Simulation summary

formula; system; theory; remark; result
interstitial H in amorphous Ga-Sn oxide (Ga:Sn = 1:1); 12 sampled sites that can trap electrons, Fermi level at the conduction band minimum; DFT-HSE06; "a learned potential made the glass; not checked against measurements"; proportion of sites with a stable charge of +1 100 %
H interstitial in amorphous In-La-O (In:La = 5:1); over 12 sampled electron-trap-capable sites, E_C − E_F = 0 eV; DD-PBE0; "a learned potential made the glass; not checked against measurements"; "proportion of sites with a stable charge of +1 92 %; proportion of sites with a stable charge of -1 8 %"
interstitial H in amorphous In-Hf-Zn oxide (In:Hf:Zn = 3:1:2); 18 sampled sites that can trap electrons, Fermi level at the conduction band minimum; HSE06 (relaxed in HSE06); "a learned potential made the glass; not checked against measurements"; proportion of sites with a stable charge of +1 100 %
interstitial hydrogen in amorphous indium silicon zinc oxide (In:Si:Zn = 3:1:2); over 18 sampled electron-trap-capable sites, E_C − E_F = 0 eV; DFT-r2SCAN; "a learned potential made the glass; not checked against measurements"; proportion of sites with a stable charge of +1 100 %